Computed values

r²SCAN+rVV10 run on Pca21-phase Hf0.5Zr0.5O2 doped with 3.12% Gd and 3.12% Sc (cation-site basis) and containing 1.56% compensating O vacancies (O-site basis), stress-free, one quasi-random Hf15Zr15GdScO63 cell, single domain, axis 1 the long one and 3 along the polarization as counted from fluorite (remark: not checked against measurements) finished: elastic modulus C44 = 87 GPa, elastic modulus C55 = 84 GPa, elastic modulus C66 = 119 GPa
PBEsol run on HfO2, polar orthorhombic phase (Pca21), (011) film at -1% biaxial strain, single domain, axis 1 the long one and 3 along the polarization as counted from fluorite (remark: not checked against measurements) finished: elastic modulus C44 = 92 GPa, elastic modulus C55 = 99 GPa, elastic modulus C66 = 140 GPa